DFT results

Calculations on Se1 V1 (space group P6₃/mmc, hexagonal) with MACE-MPA-0 (machine-learned potential) (remark: not the ground state) yield a frequency of the lowest Γ-point optical mode (negative values denote imaginary frequencies) of 159.9 1/cm. Calculations on Pb2AlTaO6 (space group Fm-3m) (at 4.5 GPa) with GAM yield a frequency of the lowest Γ-point optical mode (negative values denote imaginary frequencies) of 47.50 1/cm. Calculations on Cl6 Mn1 Na2 Sn1 (space group R3, rhombohedral) (in the unit cell of Na₂MnSnBr₆) with GGA-PBEsol yield a frequency of the lowest Γ-point optical mode (negative values denote imaginary frequencies) of 37.75 1/cm. With GGA-PBEsol, we obtain for Cd3 In3 P3 S1 Se2 (space group Cm, monoclinic) (under 1 GPa) a frequency of the lowest Γ-point optical mode (negative values denote imaginary frequencies) of 41.18 1/cm. With GGA-PBEsol, we obtain for Ba2PdPtH8 (space group C2/m) a frequency of the lowest Γ-point optical mode (negative values denote imaginary frequencies) of 50.50 1/cm. With HSE, we obtain for Ni1 O1 Zr3 (space group Cmcm, orthorhombic) a frequency of the lowest Γ-point optical mode (negative values denote imaginary frequencies) of 86.24 1/cm. With MACE-MPA-0+D3(BJ) (machine-learned potential), we obtain for As1 Ca2 P1 S6 (space group R3, rhombohedral) a frequency of the lowest Γ-point optical mode (negative values denote imaginary frequencies) of 58.16 1/cm. With PET-OMAD-S (machine-learned potential), we obtain for Mo1 V4 (space group R3̄m, rhombohedral) (under 12 GPa) a frequency of the lowest Γ-point optical mode (negative values denote imaginary frequencies) of 185.6 1/cm. With HSE, we obtain for Hf4AlPC2 (space group P-6m2) (on the lattice of Hf4InPC2) a frequency of the lowest Γ-point optical mode (negative values denote imaginary frequencies) of 66.76 1/cm. With HSE, we obtain for Au2 Ca1 Ge1 S4 (space group I222, orthorhombic) (in the unit cell of CaAg₂GeS₄) a frequency of the lowest Γ-point optical mode (negative values denote imaginary frequencies) of 19.14 1/cm. With r²SCAN, we obtain for L12-ordered Au₃Cu (uniaxially strained by -4.5% along [111], zero transverse strain) a frequency of the lowest Γ-point optical mode (negative values denote imaginary frequencies) of 83.91 1/cm. With PET-MAD-S 1.6 (machine-learned potential), we obtain for Au4 Ga1 In3 O8 (space group P3̄m1, trigonal) a frequency of the lowest Γ-point optical mode (negative values denote imaginary frequencies) of 17.53 1/cm. Calculations on Mo2 Ta1 W1 (space group P4/mmm, tetragonal) with DFT-LDA yield a frequency of the lowest Γ-point optical mode (negative values denote imaginary frequencies) of 115.9 1/cm. With GGA-PBEsol, we obtain for Ca3 Nb2 O9 Sr1 (space group P3̄m1, trigonal) a frequency of the lowest Γ-point optical mode (negative values denote imaginary frequencies) of -231.7 1/cm, a direction-averaged optical dielectric constant of 4.016, a zero-frequency electronic refractive index (directional average) of 2.004 and a refractive index difference ne − no of -0.186. Calculations on Au1 Ga1 N1 Sr1 (space group P4/nmm, tetragonal) with PET-MAD-S 1.6 (machine-learned potential) yield a frequency of the lowest Γ-point optical mode (negative values denote imaginary frequencies) of 36.24 1/cm. Calculations on Rh2CuAl2 (space group P3m1) with PET-OMat-S (machine-learned potential) yield a frequency of the lowest Γ-point optical mode (negative values denote imaginary frequencies) of 141.1 1/cm. With GGA-PBEsol, we obtain for defect chalcopyrite MnGa₂S₄ ((001) biaxial strain, ε∥ = +3%, ε⊥ = 0) a frequency of the lowest Γ-point optical mode (negative values denote imaginary frequencies) of 100.5 1/cm. Calculations on Ni1 O3 Sn1 (space group R3̄, rhombohedral) with r²SCAN yield a frequency of the lowest Γ-point optical mode (negative values denote imaginary frequencies) of 148.3 1/cm. Calculations on Be1 Hg1 S4 Zn2 (space group I4̄2m, tetragonal) with HSE yield a frequency of the lowest Γ-point optical mode (negative values denote imaginary frequencies) of 64.14 1/cm. With HSE, we obtain for Au1 Ca1 Ga1 La1 (space group F4̄3m, cubic) a frequency of the lowest Γ-point optical mode (negative values denote imaginary frequencies) of 57.57 1/cm. Calculations on Ge3 Si3 Sn2 (space group Pm, monoclinic) (+1% uniaxial deformation along [001]) with GFN1-xTB (tight binding) yield a frequency of the lowest Γ-point optical mode (negative values denote imaginary frequencies) of 33.78 1/cm. With HISS, we obtain for SrYZn4 (space group Immm) a frequency of the lowest Γ-point optical mode (negative values denote imaginary frequencies) of -39.60 1/cm. With GGA-PBEsol, we obtain for O6 Pb1 V2 (space group C2/m, monoclinic) a frequency of the lowest Γ-point optical mode (negative values denote imaginary frequencies) of 59.99 1/cm. With r²SCAN, we obtain for Al2 Ga2 N3 P1 (space group Pmm2, orthorhombic) a frequency of the lowest Γ-point optical mode (negative values denote imaginary frequencies) of 125.7 1/cm.